Calculated properties

According to DFT (r2SCAN), a (110)-oriented cubic AlZnY2 surface (Fm-3m) (10.0 Å film) has a work function of 3.63 eV. According to hybrid DFT (HSE06), neutral Sb on the Te site (SbTe) (site 8 of 9) in a sheet of Bi2Sc2Sb2Te9 (30-atom cell) (remark: doubtful) has a work function of 5.56 eV. According to r²SCAN+SOC, a (010)-oriented orthorhombic GaIn2Ba surface (Amm2) (10.1 Å film) has a work function of 3.50 eV. According to DFT (r2SCAN), the (100) surface of ZrFeNiSi2 (I-4m2) (3.7 Å film) has a work function of 4.31 eV. At the DFT (r2SCAN) level, a (110)-oriented tetragonal ZnRu5Nb4 surface (P4/mmm) (4.4 Å film) shows a work function of 4.50 eV. According to DFT (r2SCAN), a (100)-oriented tetragonal Zn2AuLaGe surface (I4mm) (8.5 Å film) has a work function of 3.48 eV. According to DFT (PBEsol), the (001) surface of NbRhNi2 (Pmmn) (13.8 Å film) has a work function of 4.66 eV. At the TM level, a (110)-oriented tetragonal IrSc2Mg surface (P4/mmm) (8.8 Å film) shows a work function of 3.63 eV. At the hybrid DFT (HSE06) level, a (001)-oriented tetragonal La2Sb surface (P4/nmm) (9.0 Å film) shows a work function of 1.96 eV. At the HSE06+D3(BJ) level, a two-dimensional structure of monoclinic TiHf2Se4Te2 (C2/m) (2 layers) shows a work function of 5.03 eV. According to DFT (PBEsol), the (100) surface of Sc2Se (Pnma) (10.8 Å film) has a work function of 3.56 eV. According to DFT (PBEsol), the (11-20) surface of LaAu2ZnAl2 (P-3m1) (8.8 Å film) has a work function of 4.04 eV. According to hybrid DFT (HSE06), a (10-10)-oriented hexagonal SnNiY surface (P-62m) (18.7 Å film) has a work function of 3.22 eV. At the SCAN+rVV10 level, a (101)-oriented tetragonal Bi2PdLa surface (P4/nmm) (8.4 Å film) shows a work function of 4.29 eV. According to rMS-RPBEl, a (11-20)-oriented rhombohedral CuAg surface (R-3m) (8.3 Å film) has a work function of 4.06 eV. At the DFT (PBEsol) level, a (001)-oriented monoclinic IrNb surface (P21/m) (14.6 Å film) shows a work function of 4.08 eV.